Computed values

Calculations on ZnNi3S4 [No. 215] with DFT-PBEsol yield a volume of 15.8 Å³/atom.

With DFT-PBEsol, we obtain for Sr2AlNbO6 [No. 225] (-3% biaxial strain in the (001) plane) a volume of 11.3 Å³/atom.

Calculations on C12H8N2Te4 [No. 2] (-1% biaxial strain in the (001) plane) with r2SCAN+D3(BJ) yield a volume of 12.8 Å³/atom.

Calculations on Cd4SnS5 [No. 139] with DFT-r2SCAN yield a volume of 21.2 Å³/atom.

With DFT-PBEsol, we obtain for epsilon-FeSi [P213] a volume of 10.7 Å³/atom.

With PET-OMat-S (machine-learned potential), we obtain for SrAg2GeS3Se [No. 4] a volume of 24.2 Å³/atom.

Calculations on InLuGe2O7 [No. 12] with BEEF-vdW yield a volume of 13.8 Å³/atom.

Calculations on MnHgTe2 [No. 166] (spins parallel) with DFT-PBEsol yield a volume of 24.7 Å³/atom.